Calculated properties

Task: estimate the r2SCAN result for LaMg9Ag2 [I41/amd].
Answer: energy width ΔE of the hyperbolic window 0.00 eV and absorptive part ε2 of the interband dielectric function averaged from 800 to 2500 nm 59

Q: What does r2SCAN give for Mg6Ag2In [Immm]?
A: The energy width ΔE of the hyperbolic window is 0.00 eV and the absorptive part ε2 of the interband dielectric function averaged from 800 to 2500 nm is 78.

Q: What does r2SCAN give for HfFeAl [Imma]?
A: The energy width ΔE of the hyperbolic window is 0.00 eV and the absorptive part ε2 of the interband dielectric function averaged from 800 to 2500 nm is 35.

Task: estimate the r2SCAN result for SrPdIn2 [Cmcm].
Answer: energy width ΔE of the hyperbolic window 0.00 eV and absorptive part ε2 of the interband dielectric function averaged from 800 to 2500 nm 29

Task: estimate the r2SCAN result for RhSn4 [I41/acd].
Answer: energy width ΔE of the hyperbolic window 0.00 eV and absorptive part ε2 of the interband dielectric function averaged from 800 to 2500 nm 48

Task: estimate the r2SCAN result for PtAuGe3 [C2/m].
Answer: energy width ΔE of the hyperbolic window 0.00 eV and absorptive part ε2 of the interband dielectric function averaged from 800 to 2500 nm 48

Q: What does r2SCAN give for Sr3Pd8In [R3m]?
A: The energy width ΔE of the hyperbolic window is 0.00 eV and the absorptive part ε2 of the interband dielectric function averaged from 800 to 2500 nm is 40.

Q: What does r2SCAN give for AgGaAl [I4mm]?
A: The energy width ΔE of the hyperbolic window is 0.00 eV and the absorptive part ε2 of the interband dielectric function averaged from 800 to 2500 nm is 48.

Task: estimate the r2SCAN result for Pd8Au2P [Immm].
Answer: energy width ΔE of the hyperbolic window 0.00 eV and absorptive part ε2 of the interband dielectric function averaged from 800 to 2500 nm 46

Task: estimate the r2SCAN result for YZnIn6 [P4/mmm].
Answer: energy width ΔE of the hyperbolic window 0.00 eV and absorptive part ε2 of the interband dielectric function averaged from 800 to 2500 nm 75

Task: estimate the r2SCAN result for Y3Mg3CuAgAu [P-6].
Answer: energy width ΔE of the hyperbolic window 0.00 eV and absorptive part ε2 of the interband dielectric function averaged from 800 to 2500 nm 39

Task: estimate the r2SCAN result for Sc6Rh2Zn [Immm].
Answer: energy width ΔE of the hyperbolic window 0.00 eV and absorptive part ε2 of the interband dielectric function averaged from 800 to 2500 nm 43

Task: estimate the r2SCAN result for Ba8RhAu2Ga [Cmmm].
Answer: energy width ΔE of the hyperbolic window 0.00 eV and absorptive part ε2 of the interband dielectric function averaged from 800 to 2500 nm 24

Task: estimate the r2SCAN result for CaIn5Al [P4/mmm].
Answer: energy width ΔE of the hyperbolic window 0.00 eV and absorptive part ε2 of the interband dielectric function averaged from 800 to 2500 nm 50

Q: What does r2SCAN give for Mg4Ag2In5 [P2/m]?
A: The energy width ΔE of the hyperbolic window is 0.00 eV and the absorptive part ε2 of the interband dielectric function averaged from 800 to 2500 nm is 79.

Q: What does r2SCAN give for YAgZn3 [Cmcm]?
A: The energy width ΔE of the hyperbolic window is 0.00 eV and the absorptive part ε2 of the interband dielectric function averaged from 800 to 2500 nm is 43.

Task: estimate the r2SCAN result for Mg14SiBi [Amm2].
Answer: energy width ΔE of the hyperbolic window 0.00 eV and absorptive part ε2 of the interband dielectric function averaged from 800 to 2500 nm 81

Task: estimate the r2SCAN result for Sr2Au3Al5 [Ibam].
Answer: energy width ΔE of the hyperbolic window 0.00 eV and absorptive part ε2 of the interband dielectric function averaged from 800 to 2500 nm 33

Q: What does r2SCAN give for PdSn4 [Ccce]?
A: The energy width ΔE of the hyperbolic window is 0.00 eV and the absorptive part ε2 of the interband dielectric function averaged from 800 to 2500 nm is 70.

Task: estimate the r2SCAN result for La2Ag4InSn3 [P-4m2].
Answer: energy width ΔE of the hyperbolic window 0.00 eV and absorptive part ε2 of the interband dielectric function averaged from 800 to 2500 nm 29

Q: What does r2SCAN give for Ni4Zn [R-3m]?
A: The energy width ΔE of the hyperbolic window is 0.00 eV and the absorptive part ε2 of the interband dielectric function averaged from 800 to 2500 nm is 48.

Q: What does r2SCAN give for CaNi2Sn [P63/mmc]?
A: The energy width ΔE of the hyperbolic window is 0.44 eV and the absorptive part ε2 of the interband dielectric function averaged from 800 to 2500 nm is 8.7.

Task: estimate the r2SCAN result for LaY2Mg3Rh2Pt [Amm2].
Answer: energy width ΔE of the hyperbolic window 0.00 eV and absorptive part ε2 of the interband dielectric function averaged from 800 to 2500 nm 43

Q: What does r2SCAN give for Ti2PdAu [P4/mmm]?
A: The energy width ΔE of the hyperbolic window is 0.00 eV and the absorptive part ε2 of the interband dielectric function averaged from 800 to 2500 nm is 39.